When B at a vacancy trap on the W sublattice of WSi2 (space group I4/mmm) (B adjacent to 4 Si and 3 W) is calculated with r²SCAN, the shortest B-Si interatomic distance is 1.96 Å, the shortest B-W interatomic distance is 2.44 Å, the distance from B to the nearest occupied ideal Si lattice site is 1.66 Å and the separation between the boron atom and the closest vacant tungsten lattice site is 2.6 Å. We ran r²SCAN on B at a vacancy trap on the Ru sublattice of RuSi (space group Pm-3m) (B coordination: 2 Si + 4 Ru, off-lattice host Si) and found that its shortest B-Si interatomic distance is 1.93 Å, its shortest B-Ru interatomic distance is 2.09 Å, its B offset from the closest perfect-lattice Si position (a vacancy) is 1.24 Å and its separation between the boron atom and the closest vacant ruthenium lattice site is 3.4 Å. When B trapped at a vacancy of Ti in TiSi2 (space group Fddd) (B next to 4 Si and 2 Ti) is calculated with r²SCAN, the shortest B-Si interatomic distance is 1.99 Å, the shortest B-Ti interatomic distance is 2.48 Å, the distance from B to the nearest occupied ideal Si lattice site is 1.67 Å and the separation between the boron atom and the closest vacant titanium lattice site is 2.6 Å.